Simulation summary

compound; symmetry; case; functional; remark; result
orthorhombic Sb2Se3; Pnma; sheet, 2 layers; rev-vdW-DF2; -; "average nearest-neighbor distance ⟨d_NN⟩ 2.686 Å; z_max − z_min of the atomic positions 11.35 Å; average interlayer spacing 6.056 Å"
Al4GaN5(100) surface; I-4, No. 82; 10.4 Å thick film; DFT (LDA); -; ionization potential (IP) 5.96 eV
Zn2PdF6; P-31m, No. 162; Pd_i×, 27 atoms/cell; hybrid DFT (HSE06); doubtful: a missing or small moment may come from starting with too little spin, or none; average DOS within approximately ±0.4 eV of the Fermi level 0.003 states/eV per atom
Ru3Ti2Sb2; R3m, No. 160; -; hybrid DFT (HSE06); -; "theoretical largest eigenvalue gap in the neighborhood of the Fermi level 1.111 eV; theoretical E_LUMO − E_HOMO 1.111 eV"
pyrite-type IrO2; -; -; DFT (r2SCAN); -; average DOS within approximately ±0.4 eV of the Fermi level 0.613 states/eV per atom
Mo3CsS3(10-10) surface; P63/m, No. 176; 8.0 Å thick film; DFT (PBEsol); -; theoretical electronic band gap 0.00 eV
InSbSTe2; P1, No. 1; V_Te× (site 2 of 4), 30-atom cell, chemical potentials of the pure elements; r2SCAN+D4; -; defect formation enthalpy ΔH_f 1.12 eV
K5AuBi2; R-3m; neutral Au-on-Bi antisite, 32-atom cell; B1WC; doubtful: the k-mesh, or the interpolation on it, may be too coarse; "theoretical largest eigenvalue gap in the neighborhood of the Fermi level 0.546 eV; theoretical E_LUMO − E_HOMO 0.546 eV; total spin moment per cell 2 μB; max. atomic spin moment m_s 0.126 μB"